## wurtzite AlN in P63mc, Ge on Al's site next to a vacancy of Al, in its lowest form at each charge
HSE06 results
remark: not checked against measurements
relaxation volume in charge state 0: 3.9 Å3
slope of the defect formation energy versus biaxial strain in the (001) plane (tensile positive) for charge state 0: -92 meV/%
strain sensitivity of the defect formation energy under [100] uniaxial tensile stress, signed minimum over orientations (q = 0): -53 meV/%
strain derivative of the defect formation energy for uniaxial stress along [100] (tensile strain positive), charge state 0, maximum over defect orientations: -16 meV/%

## entrance-channel complex of the gas-phase MoCl$_{4}$ + CH$_{3}$OH → Mo(CH$_{3}$O)Cl$_{3}$ + HCl protolysis, triplet multiplicity
ωB97X-D3(BJ) results
entropy minus the summed entropies of the isolated reactants, all at 1 bar and 298 K: -145.4 J/(mol K)
q$_{Hirshfeld}$ (first reactant fragment): -0.19 e
total spin population on the atoms of the first reactant: 1.96

## amorphous InGaZnO4 of low density (5.53 g/cm³), O atom (bonded to 1 In, 1 Ga and 2 Zn; to 1 In, 1 Ga and 1 Zn without the defect; 3.94 Å from the defect) at interstitial H (charge +1; as a hydroxyl; nearest metals Zn at 2.5 Å, In at 2.6 Å, Zn at 2.6 Å, Ga at 2.7 Å and Zn at 2.9 Å)
r2SCAN results
remark: such values missed their lab check; a learned potential made the glass; the structure isn't a minimum in HSE06; includes a lasting rearrangement of the glass
C_Q (e²qQ/h) of ¹⁷O: 4.21 MHz
asymmetry parameter of the nuclear quadrupole interaction: 0.59

## Mo((CH3)3CN)(N(CH3)2)2 adsorbed on Si-terminated tetragonal MoSi2(112)
RPBE//rev-vdW-DF2 results
remark: the same calculation in rev-vdW-DF2 missed its lab check
E$_{f}$ (vs. Mo(s), CH$_{4}$(g), NH$_{3}$(g), H$_{2}$(g)): 7.58 eV

## an extra Co atom in amorphous SiOCN with 11% H, charge 0, mean over cells
r2SCAN results
remark: the glass is a bond-switching model
Bader charge on the cobalt (Co) atom before migration: 0.23 e
total spin magnetic moment at the initial NEB endpoint: 1 μ_B
nearest-neighbour distance of Co in the initial state of migration: 1.92 Å
strain energy of the amorphous host at the initial state of the hop: 2.14 eV

## Al(CH$_{3}$)$_{2}$Cl$_{2}$(a) → Al(CH$_{3}$)Cl$_{2}$(a) + CH$_{3}$(a), NiAl(110), Al/Ni termination
harmonic transition-state theory on r²SCAN+rVV10//rev-vdW-DF2 results
remark: the same calculation in rev-vdW-DF2 missed its lab check on barriers; an earlier saddle may be higher; only an estimate, as no saddle converged
log10(k$_{f}$/s⁻¹) at 200 °C: 3.8
log10(k$_{f}$/s⁻¹) at 300 °C: 5.2
log10(k$_{f}$/s⁻¹) at 400 °C: 6.2
log10 of the backward rate constant in site⁻¹ s⁻¹ at 300 °C and unit coverages: 1.5

## CoSi$_{2}$ in Fm$\bar{3}$m, Si vacancy
RPBE + transition-state theory with r²SCAN vibrations results
remark: the same calculation in r2SCAN missed its lab check on diffusion in compounds; the vibrations may not be converged with the k-points
log₁₀ of the defect's own diffusivity (cm²/s, not multiplied by defect concentration) at 300 °C: -15.3

## La$_{2}$RhSi$_{3}$ in P6/mmm, crystal structure from r2SCAN
r²SCAN with spin–orbit coupling + Boltzmann transport with a constant mean free path results
remark: the same calculation in r2SCAN missed its lab check
apparent charge-carrier density from the modulus of the mean Hall constant at 295 K: 0.984 ×10²² cm⁻³
Hall mobility per nm of mean free path at 295 K: 2.00 cm² V⁻¹ s⁻¹

## N on O's site in amorphous In-Ga-Zn oxide (In:Ga:Zn = 1:4:1), at an O site originally bonded to Ga at 1.88 Å, Ga at 1.89 Å, Ga at 2.00 Å
r2SCAN results
remark: a learned potential made the glass; not checked against measurements, and a related check on crystals missed; the RPA puts such levels lower in energy; one site in one model; may include the glass's own relaxation; includes a lasting rearrangement of the glass
(1+/1-) thermodynamic transition level below the conduction band edge: 1.26 eV

## amorphous In-Ga mixed oxide with a molar In-to-Ga ratio of 2:1, In atom (neighbours O at 2.06, 2.08, 2.11, 2.15 and 2.44 Å; nearest metal In at 3.26 Å; 5.48 Å from the defect) at an O vacancy holding one H (charge 0; as H on metal; the missing O was bonded to 2 In and 1 Ga; nearest metals Ga at 1.9 Å, In at 2.2 Å, In at 2.3 Å, In at 3.4 Å and In at 3.5 Å)
HSE06 on r²SCAN geometries results
remark: a learned potential made the glass; this form is never the stable one in HSE06
s-like net spin within the atom's PAW radius: 0.002 electrons
p-projected spin density integrated over the atomic PAW sphere: 0.000 electrons
n$_{d}$↑ − n$_{d}$↓ in the atom's PAW sphere: 0.000 electrons

## Zr(NEtMe)4 adsorbed on hydroxylated anatase TiO2(001), with 4.7 terminal OH per nm², coverage 0.39 per nm², reacted: ZrC12H34N4 (with H2 from the surface, on O)
HSE06-D3//r²SCAN+rVV10 results
remark: not checked against measurements; the real surface's reconstruction is left out; other products may be lower
reactive adsorption energy from the gas (negative if exothermic): -3.38 eV

## glassy ZrF$_{4}$, reaction Zr(CH3)2* + F* + Al(CH3)3(g) → Zr(CH3)3* + AlF(CH3)2(g) at a top Zr atom (originally bonded to 6 F), 1.39 nm^2 surface supercell
RPBE//r²SCAN+rVV10 results
remark: not checked against measurements; one site of one small amorphous model
reaction energy for uptake of the ligand: 1.12 eV

## adsorbed TaCl$_{5}$ on hydroxylated alpha-Al$_{2}$O$_{3}$(0001), 15.3 bridging OH/nm², non-dissociative adsorption, θ = 0.73 nm⁻²
r²SCAN+rVV10 results
remark: a bond of the surface opens
Q$_{Bader}$(adsorbate), net: -0.18 e
vacuum level shift ΔE$_{vac}$ due to adsorption: 1.55 eV

## bare Mo(110) surface, MoCl5 adsorbed on a full inhibitor layer of 1-hexyne (bound by BuCCH → C6H9* + ½ H2; 5.9 per nm²), simulation cell cross-section 1.54 nm²
optB88-vdW//r²SCAN+rVV10 results
remark: not checked against measurements; the adsorbed precursor is ionized, so this holds only at about one per cell
molecular adsorption energy, E(surface + molecule) − E(surface) − E(molecule): -1.15 eV

## Au in Fm-3m, free-standing 0.44 nm thick (110) film, 3 atomic layers
PBEsol + non-self-consistent spin-orbit coupling on rescaled r²SCAN geometries results
N(E$_{F}$): 0.349 states/(eV atom)

## OH on the Si(100)-(2×1):F surface, one F on every dimer atom, non-dissociative adsorption, θ = 0.85 nm⁻²
ωB97M-V//r²SCAN+rVV10 results
remark: not checked against measurements; at best metastable, as a reacted form is lower in r2SCAN+rVV10; a bond of the surface opens
adsorption energy E$_{ads}$ (negative = exothermic): -3.06 eV

## low quartz (SiO$_{2}$), N replacing O next to N replacing O, charge -1, spin 1/2, about C1 symmetry, nucleus: Si with 2 N at 1.64 to 1.67 Å and 2 O at 1.65 Å, 1.67 Å from the atom with the most spin
HSE06 results
remark: HSE06, which gave the structure, may spread the hole too far; the isotropic part lacks core polarization
weakest principal silicon-29 hyperfine coupling: 43.7 MHz
²⁹Si hyperfine parameter A$_{2}$ (principal values ordered by magnitude): 45.1 MHz
²⁹Si principal hyperfine coupling constant of largest magnitude: 48.0 MHz

## baddeleyite-type HfO$_{2}$, native Hf interstitial, total magnetization (μB): 1 for q = +1, 0 for q = 0, metastable minimum for q = +1
HISS + one-dimensional multiphonon theory with HSE06 coupling results
remark: near or past the s-wave limit, so it only shows fast capture; depends on where the coupling is taken; such values missed their lab check badly, and real capture can be far faster
σ$_{n}$ (direct multiphonon, 300 K, q = +1): 5e-14 cm²

## junction of two (0001)-oriented hexagonal close-packed ruthenium crystals separated by 6 atomic planes of (001)-oriented TiN in the sodium chloride structure, written from the bottom layer up, lattice-matched with 16:11:16 surface cells, strains up to 2.1%, close-packed rows misoriented by 4° at the lower interface and 4° at the upper
RPBE results
remark: the same calculation in r2SCAN missed its lab check; an idealized interface; a lower structure may exist
interface work of adhesion, TiN/top Ru: 1.45 J m⁻²

## dissociative electron attachment to gas-phase BaCl$_{2}$ yielding BaCl⁻ + Cl
ωB97M-V//ωB97X-D3(BJ) results
remark: not checked against measurements
thermochemical threshold at 0 K: 4.07 eV

## free pair of neutral technetium and tantalum atoms, lowest state found, referenced to the free atoms
scalar-relativistic MP2 results
remark: not checked against measurements; lacks spin-orbit coupling, which matters here; less sure, as one determinant describes the pair poorly; far from CCSD(T), as second order isn't enough
interaction energy at a separation of 1.4 Å: 17.03 eV
interaction energy at a separation of 1.5 Å: 5.041 eV

## bare Ru(0001), bis(dimethylamino)dimethylsilane adsorbed, 1.01 nm² cell, gas at 10 Pa
transition-state theory on rev-vdW-DF2//r²SCAN+rVV10 results
remark: this method missed its lab check on desorption
log10 of the equilibrium fractional coverage by the intact molecule at 250 °C, ignoring reactions: -1.1

## 4H-SiC in P63mc, Zn on C's site, 4H polytype, hexagonal (h) C site, neutral, 2 unpaired electrons
r2SCAN results
minimum zinc–silicon separation r$_{min}$: 2.13 Å
Zn–Si stretching force constant for the nearest Si atom: 15.4 eV/Å²
Zn–Si distance (2nd to 4th nearest Si atoms): 2.17 Å
bond-stretching force constant between zinc and each of its 2nd to 4th closest silicon atoms: 11.3 eV/Å²

## interstitial H in amorphous In-Zn oxide (In:Zn = 1:1), 162-atom sample no. 4, Fermi level at the conduction band minimum, against ½H2
HSE06 results
remark: a learned potential made the glass; the activation energy is too high, to judge by measurements; corrected for the glass's own relaxation
combined formation (lowest) and long-range migration energy, E$_{f}$ + E$_{b}$, in the +1 charge state: -0.06 eV